Formula, Case, Functional, Remark, ¹³⁹La isotropic hyperfine coupling constant [MHz], Anisotropic HF constant b of ¹³⁹La (defined by A∥ = a + 2b) [MHz]
hexagonal La2O3, "Zr_La-N_O complex, charge +1, spin 1/2, on the O site with 6 La at a mean 2.73 Å, about C1 symmetry, nucleus: La with 6 O at 2.35 to 2.72 Å and 1 N at 2.76 Å, 2.76 Å from the atom with the most spin", DD-PBE0 on HSE06 geometries, this charge is never the stable one; the isotropic part lacks core polarization, -11.5, 1.75